DFT results

BSE on r²SCAN run on Ca2(O2)Cl2 (space group P-3m1) finished: O K-edge XLD = 15.78 Mb, BSE depth of the lowest-energy O K-edge XAS peak below the CBM = 5.3 eV
BSE on r²SCAN run on YScO₂(O₂) (space group Cm, #8) finished: O K-edge XLD = 2.33 Mb, BSE depth of the lowest-energy O K-edge XAS peak below the CBM = 1.0 eV
BSE on r²SCAN run on CsW(O₂)F₅ (space group C2, #5) finished: O K-edge XLD = 15.24 Mb, BSE depth of the lowest-energy O K-edge XAS peak below the CBM = 4.0 eV
BSE on r²SCAN run on Ca₂(O₂)F₂ (space group C2/m, #12) finished: O K-edge XLD = 15.23 Mb, BSE depth of the lowest-energy O K-edge XAS peak below the CBM = 5.1 eV
BSE on r²SCAN run on Li₃(O₂)F (space group R-3c, #167) finished: O K-edge XLD = 17.20 Mb, BSE depth of the lowest-energy O K-edge XAS peak below the CBM = 6.5 eV
BSE on r²SCAN run on La3CuO6 (space group P2/m) finished: O K-edge XLD = 2.42 Mb, BSE depth of the lowest-energy O K-edge XAS peak below the CBM = 1.6 eV
BSE on r²SCAN run on Ga₃OCl₅ (space group P-1, #2) finished: O K-edge XLD = 5.45 Mb, BSE depth of the lowest-energy O K-edge XAS peak below the CBM = 1.0 eV
BSE on r²SCAN run on AlNOF4 (space group Pbcm) finished: O K-edge XLD = 14.04 Mb, BSE depth of the lowest-energy O K-edge XAS peak below the CBM = 6.6 eV
BSE on r²SCAN run on Si₂OS₃ (space group P-31m, #162) finished: O K-edge XLD = 2.32 Mb, BSE depth of the lowest-energy O K-edge XAS peak below the CBM = -0.2 eV
BSE on r²SCAN run on phosphorus oxyfluoride (POF₃) (space group P-3m1, #164) finished: O K-edge XLD = 6.53 Mb, BSE depth of the lowest-energy O K-edge XAS peak below the CBM = 4.1 eV
BSE on r²SCAN run on SiOF6 (space group Cm) finished: O K-edge XLD = 24.27 Mb, BSE depth of the lowest-energy O K-edge XAS peak below the CBM = 9.1 eV
BSE on r²SCAN run on WOF₆ (space group Cm, #8) finished: O K-edge XLD = 11.76 Mb, BSE depth of the lowest-energy O K-edge XAS peak below the CBM = 5.1 eV
BSE on r²SCAN run on tantalum(V) oxybromide (TaOBr₃) (space group P4₂/mnm, #136) finished: O K-edge XLD = 4.09 Mb, BSE depth of the lowest-energy O K-edge XAS peak below the CBM = 0.6 eV
BSE on r²SCAN run on ScRuNOF₆ (space group Ima2, #46) finished: O K-edge XLD = 7.54 Mb, BSE depth of the lowest-energy O K-edge XAS peak below the CBM = 5.3 eV
BSE on r²SCAN run on K2AlOHF5 (space group P2) finished: O K-edge XLD = 18.22 Mb, BSE depth of the lowest-energy O K-edge XAS peak below the CBM = 8.1 eV
BSE on r²SCAN run on RbRuOF₅ (space group P1, #1) finished: O K-edge XLD = 10.27 Mb, BSE depth of the lowest-energy O K-edge XAS peak below the CBM = 3.3 eV